wurtzite AlN with 12.5% Li and 12.5% P on the cation sublattice, stress-free, one quasi-random Al36Li6P6N48 cell | r2SCAN+rVV10 (remark: this method missed its lab check) | electromechanical coupling kt²: 8.4 %
H-terminated Si(100)-(2×1) (one H per dimer atom), adsorbed product of the step Si-H* + ZrCl4 → Si-ZrCl3* + HCl, coverage 0.85 per nm² | r2SCAN on r2SCAN+rVV10 geometries (remark: the product may have lower forms) | shift of the vacuum level by the adsorbate (relative to the adsorbate-free surface): 0.15 eV
an N vacancy near the interface of Si4O5N2 on Si(001), 4.1 Å into the amorphous Si4O5N2 from interface 1, at a site bonded to 3 Si | TASK (remark: one site in one model; shallow levels aren't counted; the defect moves or rebonds away from this site; includes a wider rearrangement of the stack) | stable charge with the Fermi level at the VBM of Si: 1 e | stable charge with the Fermi level at the CBM of Si: 0.00 e
AlCTi₂ (P6₃/mmc), vacancy-mediated migration of Co, on Al's site, paired with a vacancy of Al | PBEsol on r2SCAN geometries (remark: the same calculation in r2SCAN missed its lab check; a lower path may be missing) | activation energy of diffusion at a fixed vacancy concentration: 0.58 eV
Rh (Fm3̄m), freestanding 0.95 nm (100) film, 5 atomic layers | RPBE on rescaled r2SCAN geometries | density of states at the Fermi level: 1.54 states/(eV atom)
Te(SiMe3)2 adsorbed on α-cristobalite SiO2(101) with 4.9 single silanols per nm², coverage 0.61 per nm², intact | RPBE-D3//r2SCAN+rVV10 (remark: the same calculation in r2SCAN+rVV10 missed its lab check) | adsorption energy (negative if bound): -0.83 eV
polar orthorhombic (Pca21) Hf₀.₅Zr₀.₅O₂ with Dy on 6.25% of the cation sites and compensating vacancies on 1.56% of the O sites, stress-free, one quasi-random Hf15Zr15Dy2O63 cell, single domain, axis 1 the long one and 3 along the polarization as counted from fluorite | PBEsol (remark: not checked against measurements) | elastic constant C44: 81 GPa | elastic constant C55: 77 GPa | elastic constant C66: 112 GPa
bare CoSi2(111), ending in a Si-Co-Si trilayer, C atom (bonded to O and 2 C, and to Si of the surface) of intact adsorbed acetone, coverage 0.91 per nm² | RPBE ΔSCF on r2SCAN+rVV10 geometries (remark: its lab check passed, but had no case like this; a bond of the surface opens) | core-level C 1s binding energy (from the Fermi level, calibrated to one measured line): 285.13 eV
amorphous In-Ga mixed oxide with a molar In-to-Ga ratio of 1:1, O atom (bonded to 2 In and 1 Ga; 2.72 Å from the defect) at an O vacancy (charge 0; the missing O was bonded to 2 In and 1 Ga; nearest metals Ga at 1.5 Å, In at 1.7 Å, In at 2.7 Å, Ga at 3.1 Å and Ga at 3.2 Å) | r²SCAN (remark: not checked against measurements; a learned potential made the glass; with the core hole its sign may differ) | initial-state O 1s binding-energy shift (relative to its element's mean in the defect-free film): 0.05 eV | initial-state O 1s binding-energy shift (relative to the same atom without the defect): 0.34 eV
BHOC(CH₃)(CHC(CH₃)(O))* → BH* + acac* on Mo(110), acac: acetylacetonate | RPBE//rev-vdW-DF2 (remark: not checked against measurements) | reaction energy (each species adsorbed separately): -0.14 eV
bare Ru(0001) surface, Cl atom (bonded to 3 Ru of the surface) of reacted BCl3 (split into BCl2 (on Ru) and Cl (on Ru)), coverage 0.99 per nm² | r2SCAN ΔSCF on r2SCAN+rVV10 geometries (remark: not checked against measurements; other products may be lower) | core-level Cl 2p3/2 binding-energy shift (relative to Cl bonded to B in gaseous BCl3, after adding the adsorbate-free surface's work function): -3.03 eV | initial-state part of the Cl 2p3/2 shift (relative to Cl bonded to B in gaseous BCl3, after adding the adsorbate-free surface's work function): 0.56 eV | final-state (screening) part of the Cl 2p3/2 shift (relative to Cl bonded to B in gaseous BCl3, after adding the adsorbate-free surface's work function): -3.59 eV
isolated W atom on free-standing monolayer 1H-MoS₂ with one Nb-for-Mo substitution | HSE06+rVV10 on r2SCAN+rVV10 geometries (remark: not checked against measurements; the path crosses beside the opening; assumes that the spin changes freely; a lower state that displaces an atom of the sheet isn't counted) | barrier to pass through the sheet from its deepest site: 2.50 eV
amorphous Al2O3 with 7.2 OH per nm², reaction C2H3O2* + H2O → AcOH + OH* at a full inhibitor layer of acetic acid (bound by AcOH + OH* → C2H3O2* + H2O; 5.4 per nm²), 1.11 nm² cell | rev-vdW-DF2//r2SCAN+rVV10 (remark: r2SCAN+rVV10 missed its lab check on layers' densities and losses; a higher saddle may lie on the way; one patch of a glass that a learned potential made; the slab has a lower form; the top comes before the co-reactant splits) | activation barrier (from the adsorbed state): 1.33 eV | transition-state energy (relative to the separated reactants): 0.43 eV
O impurity at the Mo(110)/bcc-Ta(110) coincidence-site-lattice interface, one solute atom per 0.63 nm², matched at 9:8 surface cells, rotated by 19.5°, Ta strained by 1.1% and 1.1% | PBEsol (remark: the same calculation in r2SCAN missed its lab check; an idealized interface, with no sites tried inside the Ta; an atom of the conductor has entered the other material) | Rice-Wang change in the work of separation per solute atom (negative if embrittling) (solute on the Mo fracture surface): -1.68 eV
gaseous Mo(acac)2(OH)2, acac: acetylacetonate | ωB97M-V//ωB97X-V | ground-state spin multiplicity: 3
cleavage of the Ga–As bond by H₃PO₄ in water for the Ga(OH)₂(H₂O)-AsH₂ cluster model of GaAs, no further explicit waters, etchant at 1 mol/L, a path on which the metal first binds the new group | ωB97M-V/SMD//B3LYP-D4 (remark: this method missed its lab check; the metal has fewer neighbors than in many solids, so may react far more easily than its film; the metal may hold too few waters; ωB97M-V's barriers on metals are below measured ones) | Gibbs energy barrier at 25 °C (largest rise from the reactants or any minimum reached first): 74.2 kJ/mol | log10 of the Eyring rate per bond in s⁻¹ (25 °C, 1 mol/L of etchant): -0.2
bare Cu2O(111), ordered monolayer of the amine C8H19N (R-NH2 → RNH2*, R = octyl), 4.84 molecules per nm², 3 per cell | BEEF-vdW on rev-vdW-DF2 geometries (remark: this kind of calculation missed its lab check; such changes were mostly too negative; a non-stoichiometric surface may be more stable; not every molecule is bonded to the surface; includes a rearrangement of the surface) | change in work function on coating (the step in the vacuum level, with no band bending): -2.50 eV
2H-MoTe2 (P63/mmc), Zr on Mo's site | DD-RSH-CAM | highest stable charge: 0.00 e | lowest stable charge: -2 e
La_Ti in the Ti₃AlC(001)–m-HfO₂(001)–Ti₃AlC(001) capacitor stack, in the electrode's outer plane at interface 1, at a site bonded to 4 Al + 1 C + 1 O, 7.5×10¹³ per cm² | PBEsol (remark: one site in one model; the oxide holds a little charge at the Fermi level; only its sign was checked against measurements) | shift of the electron barrier (positive if the effective work function rises): 0.09 eV
gaseous NiO(OH), name: hydroxooxonickel | ωB97M-V//ωB97X-D3(BJ) (remark: spin-contaminated) | O 2p share of the orbital emptied by vertical ionization: 77 % | Ni 3d share of the orbital emptied by vertical ionization: 22 % | root-mean-square radius of the orbital emptied by vertical ionization: 1.2 Å
beta-N₄Si₃, Si-site Zr | G₀W₀@r2SCAN + r2SCAN relaxation energies (remark: less sure for a partly filled d or f shell; the host's gap may be too narrow; not converged with the cell's size; not checked against measurements) | transition level above valence band (0/-1): 4.91 eV | transition level above valence band (-1/-2): 5.48 eV
pristine ZrN (100) facet, surface Zr atom (bonded to 6 N; 2.3 Å below the surface's top heavy atom; one of 13 alike) | r2SCAN+rVV10 | shortest bond length Zr-N: 2.29 Å | longest bond length Zr-N: 2.34 Å
free-standing α-PbO₂-type (Pbcn) GeO₂(100) slab with 4 cation layers, indexed on a 4.3 × 5.3 × 4.8 Å cell, bare | one-shot HSE06 on r2SCAN+rVV10 orbitals and geometries (remark: not checked against measurements) | surface energy (mean of both faces): 1.64 J/m² | energy relative to the bulk rutile (P42/mnm) phase: 765.2 meV per cation | energy of the crystal that it was cut from relative to the bulk rutile (P42/mnm) phase: 115 meV per cation
reaction Al(EtCp)(CH3)2* → Al(CH3)2* + (EtCp)* on Al/Ni-terminated NiAl(110) | RPBE//rev-vdW-DF2 (remark: no saddle was found on the path; the top lies below the separated reactants or products) | energy of the proposed path's top relative to the gas-phase reactant: 0.81 eV